Computed values

DFT (r2SCAN) gives Zr2AgGa (space group Fm-3m) a reflectance at 450 nm of 47 %, a reflectance at 550 nm of 53 %, a reflectance at 633 nm of 56 % and a reflectance at 650 nm of 56 %.
DFT (r2SCAN) predicts that Ta5W4Mn (space group P4/mmm) has an ε<sub>1</sub> at 633 nm of -1.3 and an optical dielectric constant (imaginary part, 633 nm) of 18.
DFT (r2SCAN) predicts that strontium magnesium tetrafluoride (SrMgF<sub>4</sub>) (space group P2<sub>1</sub>) has an E<sub>form</sub> of -4.02 eV/atom.
DFT (r2SCAN) gives the Th-Cu compound ThCu<sub>6</sub> (space group Pnma) an average Bader volume of Th of 20.9 Å3 and an average Bader volume of Cu of 13.5 Å3.
DFT (r2SCAN) gives the V-Ga-Sn compound V<sub>6</sub>GaSn (space group Pm-3) a CIE 1976 lightness of 80, an a* (CIELAB colour) of -2, a CIE b* of 2 and a colour coordinate C* (CIELAB) of 3.
DFT (r2SCAN) predicts that Ba<sub>3</sub>In<sub>2</sub>Ga<sub>2</sub>Ge<sub>4</sub> (barium indium gallium germanide) (space group P-3m1) has an electric field gradient V<sub>zz</sub> at In of 6.12 ×10²¹ V/m², an asymmetry parameter of the electric field gradient at In of 0.00, a magnitude of e²qQ/h at the In site of 114 MHz, a position of the highest-frequency peak in the indium NQR spectrum of 19.0 MHz, an electric field gradient V<sub>zz</sub> at Ga of -0.93 ×10²¹ V/m² and an asymmetry parameter of the electric field gradient at Ga of 0.00.
DFT (r2SCAN) gives La<sub>2</sub>Pt<sub>6</sub>ZnP (lanthanum platinum zinc phosphide) (space group Pmmn) an ε<sub>2</sub>^inter(3 eV) of 11 and an ε<sub>2</sub>^inter(5 eV) of 7.7.
DFT (r2SCAN) gives TcOF2 (space group Pnna) an average Bader volume of Tc of 11.1 Å3, an average Bader volume of O of 15.0 Å3 and an average Bader volume of F of 14.8 Å3.
r2SCAN shifted to the HSE06 gap predicts that La<sub>2</sub>BeGa<sub>2</sub>O<sub>7</sub> (lanthanum beryllium gallium oxide) (space group P-42<sub>1</sub>m) has a photon energy at which the direct absorption coefficient reaches 1 μm⁻¹ of 5.52 eV, a computed absorption onset energy minus bandgap of 0.02 eV, a photon energy at which the direct absorption coefficient reaches 10 μm⁻¹ of 6.18 eV, a linear absorption coefficient (direct transitions, 589 nm) of 0.00 per μm and a limiting efficiency of a 0.5-micrometre-thick solar cell based on the direct absorption spectrum of 0.0 %.
DFT (r2SCAN) predicts that Zr<sub>2</sub>NiPdCu<sub>2</sub>Ga<sub>2</sub> (space group P-4m2) has a mean imaginary dielectric constant ε₂ due to interband transitions at wavelengths of 800 to 2500 nm of 29.
r2SCAN shifted to the HSE06 gap gives magnetoplumbite-type PbGa<sub>12</sub>O<sub>19</sub> a static refractive index n(0) of 1.96, an electronic part of the relative permittivity (ε<sub>el</sub>) of 3.85, an optical constant n at 589 nm of 2.00, a long-wavelength birefringence of 0.020, a birefringence at a wavelength of 589 nm of 0.020 and a V<sub>d</sub> of 39.
DFT (r2SCAN) gives the Fe-Rh compound Fe<sub>5</sub>Rh<sub>3</sub> (space group Cmmm) a Fe 3d partial density of states at the Fermi level per eV per Fe atom of 0.29 and a Rh 4d partial density of states at the Fermi level per eV per Rh atom of 0.11.
DFT (r2SCAN) predicts that LaIr2Zn2 (space group P4/mmm) has a La 5d partial density of states at the Fermi level per eV per La atom of 0.40, a La 4f partial density of states at the Fermi level per eV per La atom of 0.043, an Ir 5d partial density of states at the Fermi level per eV per Ir atom of 0.57 and a Zn 3d partial density of states at the Fermi level per eV per Zn atom of 0.017.
hybrid DFT (HSE06) predicts that Li<sub>5</sub>Co<sub>3</sub>O<sub>8</sub> (lithium cobalt oxide) (space group C2/m) has a computed E<sub>g</sub> of 2.27 eV.
DFT (r2SCAN) predicts that the V-Au compound V<sub>6</sub>Au (space group R-3) has an unscreened Drude plasma energy of 3.03 eV, a minimum unscreened ħω_p over polarizations of 2.85 eV, a lowest volume plasmon energy E<sub>p</sub> of 14.37 eV, a −ε<sub>1</sub>/ε<sub>2</sub> at 633 nm of 0.07, a solar absorptance at zero transmittance of 36 % and a T<sub>lum</sub> (film thickness 10 nm) of 17 %.
DFT (r2SCAN) gives ZrCo4Rh (space group F-43m) an ε<sub>1</sub> at 633 nm of -4.4 and an optical dielectric constant (imaginary part, 633 nm) of 20.
DFT (r2SCAN) predicts that Li3TcO4 (space group Pmmn) has a net magnetic moment μ of 0.00 μB/atom.
r2SCAN+rVV10 predicts that vanadia (V<sub>2</sub>O<sub>5</sub>) (space group P1) has a m<sub>e</sub>* at 2° from [101] of 1.1 m_0, a conduction-band effective mass 14° off the ac-plane normal of 2.1 m_0 and a m<sub>e</sub>* at 15° from [10−1] of 43 m_0.
r2SCAN+U+rVV10 predicts that Ni(UO<sub>2</sub>)<sub>2</sub>(PO<sub>4</sub>)<sub>2</sub>·12H<sub>2</sub>O (space group P-1) has a 24 component of the elastic stiffness tensor in Voigt notation of -3.2 GPa, a 25 component of the elastic stiffness tensor in Voigt notation of -4.1 GPa, a 26 component of the elastic stiffness tensor in Voigt notation of 8.3 GPa, a 34 component of the elastic stiffness tensor in Voigt notation of -4.8 GPa, a 35 component of the elastic stiffness tensor in Voigt notation of 1.2 GPa and a 36 component of the elastic stiffness tensor in Voigt notation of -0.7 GPa.
r2SCAN+rVV10 gives C<sub>8</sub>H<sub>7</sub>ClO<sub>2</sub>S (space group P2<sub>1</sub>/c) an effective mass of electrons of 2.10 m_0.
DFT (r2SCAN) predicts that the Mg-Zr-Ag compound Mg<sub>2</sub>Zr<sub>3</sub>Ag<sub>2</sub> (space group Cmmm) has a cell volume per atom of 21.4 Å3/atom.
DFT (r2SCAN) gives the Sc-Ru-Sn compound ScRu<sub>4</sub>Sn<sub>6</sub> (space group I-42m) an ε<sub>1</sub> at 633 nm of 12 and an optical dielectric constant (imaginary part, 633 nm) of 15.
DFT (r2SCAN) predicts that the Ti-Rh-In compound Ti<sub>3</sub>Rh<sub>4</sub>In (space group Pmma) has an average QTAIM charge of Ti of 1.49 e, an average QTAIM charge of Rh of -1.22 e and an average QTAIM charge of In of 0.41 e.
DFT (r2SCAN) gives the Ag-Zn compound AgZn<sub>7</sub> (space group Fm-3m) an electron occupation of the 4d subshell per silver atom of 9.8, a silver 4d band centre (filled states only, Fermi level at zero) of -5.87 eV, an electron occupation of the 3d subshell per zinc atom of 10 and a zinc 3d band centre (filled states only, Fermi level at zero) of -8.02 eV.